Relaxed structures from a DFT study of Ti substituting for Al at the Σ7 (321)[-111] symmetric tilt grain boundary in CsCl-type NiAl

They can include metastable forms and reference structures, such as a clean host or a free molecule. Learned potentials proposed many of the starting structures, and made any amorphous part.

A bicrystal and its third vector (Al101Ni102Ti), relaxed in r2SCAN:
204
Lattice="8.267 -6.1864 0.0065 6.6136 6.1864 -0.0041 0.0043 -0.0221 26.5019" pbc="T T T"
Ni 4.89 -1.067 0.625
Ni 9.851 -1.068 0.628
Al 2.415 -1.022 0.628
Al 7.376 -1.027 0.629
Al 12.336 -1.021 0.632
Ni 6.543 5.122 0.623
Al 7.397 -4.944 1.096
Al 4.092 1.241 1.085
Al 9.055 1.237 1.074
Ni 1.608 1.286 1.191
Ni 6.571 1.285 1.183
Ni 11.529 1.287 1.199
Ni 6.435 -2.781 2.082
Ni 11.398 -2.782 2.085
Al 3.999 -2.746 2.141
Al 8.962 -2.746 2.147
Al 5.652 3.44 2.14
Ni 8.087 3.403 2.07
Al 0.768 -0.503 2.802
Ni 3.263 -0.471 2.779
Al 5.729 -0.501 2.801
Ni 8.227 -0.472 2.779
Al 10.69 -0.504 2.807
Ni 13.185 -0.474 2.784
Ni 8.144 -4.512 3.535
Ni 4.839 1.673 3.529
Ni 9.797 1.673 3.524
Al 2.371 1.669 3.558
Al 7.331 1.668 3.552
Al 12.291 1.668 3.559
Al 7.346 -2.289 4.326
Al 12.307 -2.289 4.333
Al 8.998 3.896 4.317
Ni 4.876 -2.295 4.369
Ni 9.843 -2.298 4.379
Ni 6.535 3.886 4.364
Ni 1.576 -0.089 5.076
Al 4.054 -0.082 5.095
Ni 6.538 -0.084 5.076
Al 9.017 -0.083 5.097
Ni 11.499 -0.088 5.083
Al 13.975 -0.086 5.1
Ni 6.53 -4.065 5.859
Al 9.005 -4.078 5.87
Ni 3.219 2.126 5.862
Al 5.698 2.112 5.863
Ni 8.181 2.123 5.853
Al 10.659 2.107 5.857
Ni 3.253 -1.876 6.612
Al 5.723 -1.85 6.636
Ni 8.212 -1.869 6.616
Ni 4.908 4.317 6.622
Al 7.374 4.33 6.637
Al 10.687 -1.846 6.658
Al 2.37 0.351 7.346
Al 7.331 0.357 7.345
Ni 8.149 -5.854 7.405
Ni 4.835 0.347 7.398
Ni 9.792 0.348 7.403
Al 12.29 0.351 7.355
Al 7.361 -3.627 8.146
Al 4.048 2.563 8.149
Ni 4.879 -3.588 8.184
Ni 9.837 -3.589 8.194
Ni 6.531 2.599 8.199
Al 9.013 2.56 8.15
Ni 6.618 -1.426 8.905
Ni 8.27 4.755 8.9
Al 4.092 -1.4 8.965
Al 9.063 -1.388 8.976
Ni 11.596 -1.425 8.965
Al 5.74 4.796 8.995
Al 8.969 -5.462 9.643
Al 5.661 0.714 9.631
Al 10.63 0.733 9.637
Ni 3.126 0.776 9.596
Ni 8.08 0.796 9.593
Ni 13.04 0.8 9.602
Ni 8.234 -3.152 10.409
Ni 4.901 2.992 10.42
Ni 9.871 3.043 10.424
Al 5.739 -3.059 10.479
Al 10.706 -3.069 10.495
Al 7.377 3.153 10.51
Al 2.496 -1.02 11.407
Al 7.462 -1.027 11.392
Ti 12.477 -1.005 11.575
Al 7.412 -4.952 11.722
Ni 1.615 1.245 11.733
Al 4.079 1.177 11.733
Ni 6.575 1.224 11.721
Al 9.037 1.2 11.718
Ni 11.525 1.257 11.736
Ni 5.077 -0.971 11.884
Ni 10.057 -0.96 11.854
Ni 6.742 5.259 12.08
Ni 6.627 -2.963 12.798
Ni 11.571 -3.01 12.816
Al 4.094 -2.941 12.784
Al 9.054 -2.945 12.772
Al 5.766 3.175 12.784
Ni 8.291 3.198 12.818
Ni 8.339 -5.145 13.878
Al 2.538 0.963 13.874
Ni 5.031 1.011 13.876
Al 7.506 0.987 13.872
Ni 9.993 1.031 13.857
Al 12.475 0.989 13.865
Al 10.794 -1.265 14.34
Al 5.827 -1.275 14.362
Ni 13.273 -1.328 14.39
Al 7.489 4.899 14.411
Ni 3.351 -1.322 14.483
Ni 8.31 -1.312 14.483
Ni 6.789 -3.447 15.326
Ni 3.488 2.737 15.321
Ni 8.445 2.738 15.338
Al 9.232 -3.477 15.394
Al 5.92 2.697 15.402
Al 10.879 2.705 15.395
Ni 1.695 0.435 16.044
Ni 6.664 0.435 16.035
Ni 11.624 0.446 16.028
Al 14.111 0.467 16.049
Al 4.193 0.467 16.06
Al 9.16 0.472 16.051
Al 2.584 -1.709 16.832
Ni 5.081 -1.713 16.795
Al 7.549 -1.712 16.821
Ni 10.045 -1.707 16.779
Al 12.505 -1.705 16.803
Ni 6.716 4.477 16.79
Al 5.884 -3.931 17.582
Ni 8.351 -3.93 17.62
Al 2.577 2.256 17.575
Ni 5.041 2.265 17.622
Al 7.536 2.253 17.583
Ni 9.999 2.264 17.629
Ni 8.345 0.048 18.329
Al 10.827 0.047 18.345
Ni 13.301 0.047 18.323
Ni 3.385 0.05 18.336
Al 0.905 0.043 18.353
Al 5.867 0.048 18.351
Ni 6.701 -2.161 19.122
Ni 11.658 -2.16 19.116
Al 4.224 -2.147 19.128
Al 9.185 -2.149 19.118
Al 5.874 4.039 19.123
Ni 8.353 4.021 19.129
Al 7.509 -4.375 19.894
Ni 9.979 -4.353 19.873
Al 4.201 1.817 19.896
Ni 6.674 1.833 19.874
Al 9.161 1.811 19.899
Ni 11.633 1.831 19.866
Al 2.593 -0.389 20.614
Al 7.553 -0.391 20.611
Al 12.513 -0.392 20.61
Ni 5.086 -0.377 20.663
Ni 10.048 -0.382 20.662
Ni 6.743 5.804 20.663
Al 5.872 -2.598 21.41
Al 10.834 -2.598 21.41
Al 7.527 3.588 21.413
Ni 8.353 -2.638 21.451
Ni 5.048 3.55 21.453
Ni 10.007 3.549 21.451
Ni 6.617 -4.798 22.168
Al 9.139 -4.829 22.232
Ni 3.312 1.389 22.175
Al 5.831 1.355 22.232
Ni 8.272 1.385 22.18
Al 10.79 1.355 22.229
Ni 1.842 -0.816 22.866
Al 4.264 -0.769 22.896
Ni 6.802 -0.823 22.862
Al 9.224 -0.773 22.893
Ni 11.762 -0.818 22.865
Al 5.916 5.422 22.894
Al 7.487 -3.169 23.747
Ni 5.001 -3.069 23.675
Ni 9.962 -3.068 23.677
Al 4.177 3.022 23.745
Al 9.138 3.028 23.74
Ni 6.652 3.12 23.674
Al 2.447 0.981 24.681
Al 7.406 0.98 24.679
Al 12.376 0.979 24.671
Ni 3.359 -1.289 24.991
Ni 8.319 -1.288 24.988
Ni 13.278 -1.29 24.992
Al 5.846 -1.243 24.987
Al 10.806 -1.24 24.989
Al 7.498 4.945 24.984
Ni 4.845 0.914 25.124
Ni 9.807 0.918 25.085
Ni 8.154 -5.275 25.15
Al 9.13 -3.282 26.027
Al 5.823 2.903 26.021
Ni 8.257 2.932 26.049
Al 10.783 2.896 26.017
Ni 6.6 -3.255 26.057
Ni 3.295 2.936 26.055
